Computed values

Crystal; System; Functional; Remark; Result
hydroxylated w-ZnO(0001) with a bridging OH coverage of 5.6 nm⁻²; "surface O atom (bonded to H and Zn, and to Cl of the adsorbate; 0.6 Å above the adsorbate-free surface's top heavy atom) beside intact adsorbed Cl2, coverage 0.92 per nm²"; r2SCAN ΔSCF on r2SCAN+rVV10 geometries; "its lab check passed, but had no case like this; the slab has an unscreened polarization field; partly dissociated, with a bond stretched by over 18%; the slab's own field lowers the top's lines by roughly 0.2 eV against the substrate's; at best metastable, as a reacted form is lower; a bond of the surface opens"; initial-state contribution to the O 1s core-level shift relative to the substrate peak 2.13 eV
all-amorphous HfO2-on-In2O3 stack; "O atom (bonded to 3 In at 2.04 to 2.30 Å; 3.7 Å from the defect's centre; 4.1 Å into the amorphous In2O3 from the interface) at an O vacancy with 2 N in place of 2 O beside it (charge +3; spin moment 1 μB; 1.0 Å into the amorphous In2O3 from the interface) in a stack"; PBEsol ΔSCF on HSE06 geometries; "atoms' shifts narrowly missed their lab check; one small model of the interface; includes a wider rearrangement of the stack; an unsure alignment; atoms move off their sites; the defect has rebonded away from its first site"; "O 1s chemical shift due to initial-state effects, relative to the same atom in the defect-free system 0.38 eV; O 1s chemical shift due to final-state effects, relative to the same atom in the defect-free system -0.09 eV"
HfO2 on Ge(001); "O atom (bonded to 3 Hf at 2.06 to 2.19 Å; 3.7 Å from the defect's centre; 1.9 Å into the amorphous HfO2 from the interface) at a Ge dangling bond (backed by three Ge) (charge 0; spin moment 1 μB; 0.4 Å into the Ge from the interface) in a stack"; PBEsol ΔSCF on HSE06 geometries; "atoms' shifts narrowly missed their lab check; one small model of the interface; includes a wider rearrangement of the stack"; "O 1s chemical shift due to initial-state effects, relative to the same atom in the defect-free system 0.25 eV; O 1s chemical shift due to final-state effects, relative to the same atom in the defect-free system 0.01 eV"
pristine bixbyite-type Y2O3(111); O atom (bonded to Mo, and to Y of the surface) of intact adsorbed MoO2Cl2, coverage 0.52 per nm²; r2SCAN ΔSCF on r2SCAN+rVV10 geometries; "not checked against measurements; partly dissociated, with a bond stretched by over 18%; at best metastable, as a reacted form is lower"; initial-state contribution to the O 1s core-level shift relative to O bonded to Mo in gas-phase MoO2Cl2 -1.06 eV
pristine In0.5Ga0.5As (110) facet; "O atom (in O2; bonded to O, and to As of the surface) of reacted O3 (split into O2 (on As and Ga) and O (on As and Ga)), coverage 0.69 per nm²"; r2SCAN ΔSCF on r2SCAN+rVV10 geometries; "not checked against measurements; the alloy is an ordered stand-in; other products may be lower"; oxygen 1s binding energy shift excluding final-state relaxation (measured from O bonded to one neighbouring O in O3 vapour) -1.40 eV
clean monoclinic ZrO2(-111) surface; "O atom (in C12H10Co2O6; bonded to C; one of 4 alike) of reacted dicobalt hexacarbonyl tert-butylacetylene (rearranged), coverage 0.75 per nm²"; r2SCAN ΔSCF on r2SCAN+rVV10 geometries; "its lab check passed, but had no case like this; other products may be lower"; initial-state contribution to the O 1s core-level shift relative to the substrate peak 3.08 eV
SiO2 on Si(001) under 1.5% biaxial tensile strain; "O atom (bonded to 2 Si at 1.62 to 1.69 Å with an angle of 154°; 2.2 Å from the defect's centre; 1.9 Å into the Si from the interface) at a Si vacancy (charge -1; spin moment 1 μB; 2.1 Å into the Si from the interface) in a stack"; PBEsol ΔSCF on HSE06 geometries; "atoms' shifts narrowly missed their lab check; one small model of the interface; atoms move off their sites; includes this model's interface dipole"; "O 1s initial-state shift with respect to the average binding energy in the interior of the amorphous SiO2 without the defect -0.68 eV; screening contribution to the O 1s binding-energy shift with respect to the average inside the a-SiO2 without the defect -1.59 eV"